{"formula": "monoclinic Cs2ThSnTe4", "sg": "P2/m", "xc": "r2SCAN+rVV10 shifted to the HSE06 gap", "calculated absorption onset energy minus bandgap [eV]": 0.74, "photon energy at which the direct absorption coefficient reaches 10 μm⁻¹ [eV]": 2.35, "α_direct at λ = 589 nm [per μm]": 1.2, "maximum theoretical PV efficiency for a 0.5-micrometer-thick absorber (direct absorption only) [%]": 13.6}
{"formula": "pyroxene-type iron metagermanate", "xc": "r2SCAN+U shifted to the HSE06 gap", "calculated absorption onset energy minus bandgap [eV]": 1.65, "photon energy at which the direct absorption coefficient reaches 10 μm⁻¹ [eV]": 4.82, "α_direct at λ = 589 nm [per μm]": 0.025, "maximum theoretical PV efficiency for a 0.5-micrometer-thick absorber (direct absorption only) [%]": 4.1}
{"formula": "rhombohedral BiScSe3", "sg": "R3m", "xc": "r2SCAN shifted to the HSE06 gap with spin–orbit coupling", "calculated absorption onset energy minus bandgap [eV]": 0.05, "photon energy at which the direct absorption coefficient reaches 10 μm⁻¹ [eV]": 1.65, "α_direct at λ = 589 nm [per μm]": 16, "maximum theoretical PV efficiency for a 0.5-micrometer-thick absorber (direct absorption only) [%]": 21.6}
{"formula": "Ag2MgSnTe4", "sg": "I-42m", "xc": "r2SCAN+rVV10 shifted to the HSE06 gap", "calculated absorption onset energy minus bandgap [eV]": 0.04, "photon energy at which the direct absorption coefficient reaches 10 μm⁻¹ [eV]": 1.60, "α_direct at λ = 589 nm [per μm]": 19, "maximum theoretical PV efficiency for a 0.5-micrometer-thick absorber (direct absorption only) [%]": 25.9}
{"formula": "hexagonal CsScPo2", "sg": "P6_3/mmc", "xc": "r2SCAN+rVV10 shifted to the HSE06 gap", "calculated absorption onset energy minus bandgap [eV]": 0.52, "photon energy at which the direct absorption coefficient reaches 10 μm⁻¹ [eV]": 1.95, "α_direct at λ = 589 nm [per μm]": 15, "maximum theoretical PV efficiency for a 0.5-micrometer-thick absorber (direct absorption only) [%]": 17.2}
{"formula": "hexagonal Co3TeO8", "sg": "P6_3mc", "xc": "r2SCAN+U shifted to the HSE06 gap", "calculated absorption onset energy minus bandgap [eV]": 0.22, "photon energy at which the direct absorption coefficient reaches 10 μm⁻¹ [eV]": 1.80, "α_direct at λ = 589 nm [per μm]": 22, "maximum theoretical PV efficiency for a 0.5-micrometer-thick absorber (direct absorption only) [%]": 22.6}
{"formula": "trigonal HgScPuO6", "sg": "P-31c", "xc": "r2SCAN shifted to the HSE06 gap", "calculated absorption onset energy minus bandgap [eV]": 0.35, "photon energy at which the direct absorption coefficient reaches 10 μm⁻¹ [eV]": 3.05, "α_direct at λ = 589 nm [per μm]": 0.00, "maximum theoretical PV efficiency for a 0.5-micrometer-thick absorber (direct absorption only) [%]": 6.5}
{"formula": "BaNiO2", "sg": "Cmcm", "xc": "r2SCAN+U shifted to the HSE06 gap", "calculated absorption onset energy minus bandgap [eV]": 0.22, "photon energy at which the direct absorption coefficient reaches 10 μm⁻¹ [eV]": 3.90, "α_direct at λ = 589 nm [per μm]": 0.00, "maximum theoretical PV efficiency for a 0.5-micrometer-thick absorber (direct absorption only) [%]": 5.3}
{"formula": "tetragonal Gd2Zn2SbAsO2", "sg": "P4mm", "xc": "r2SCAN shifted to the HSE06 gap", "calculated absorption onset energy minus bandgap [eV]": 0.70, "photon energy at which the direct absorption coefficient reaches 10 μm⁻¹ [eV]": 2.31, "α_direct at λ = 589 nm [per μm]": 4.7, "maximum theoretical PV efficiency for a 0.5-micrometer-thick absorber (direct absorption only) [%]": 19.7}
{"formula": "Bi2VSe4", "sg": "C2/m", "xc": "r2SCAN+rVV10 shifted to the HSE06 gap", "calculated absorption onset energy minus bandgap [eV]": 0.23, "photon energy at which the direct absorption coefficient reaches 10 μm⁻¹ [eV]": 1.88, "α_direct at λ = 589 nm [per μm]": 14, "maximum theoretical PV efficiency for a 0.5-micrometer-thick absorber (direct absorption only) [%]": 27.4}
{"formula": "monoclinic CaYCuS3", "sg": "P2_1/m", "xc": "r2SCAN shifted to the HSE06 gap", "calculated absorption onset energy minus bandgap [eV]": 0.85, "photon energy at which the direct absorption coefficient reaches 10 μm⁻¹ [eV]": 3.52, "α_direct at λ = 589 nm [per μm]": 0.33, "maximum theoretical PV efficiency for a 0.5-micrometer-thick absorber (direct absorption only) [%]": 10.1}
{"formula": "tetragonal ZnSb2", "sg": "P4_32_12", "xc": "r2SCAN+rVV10 shifted to the HSE06 gap", "calculated absorption onset energy minus bandgap [eV]": 0.17, "photon energy at which the direct absorption coefficient reaches 10 μm⁻¹ [eV]": 1.91, "α_direct at λ = 589 nm [per μm]": 16, "maximum theoretical PV efficiency for a 0.5-micrometer-thick absorber (direct absorption only) [%]": 28.1}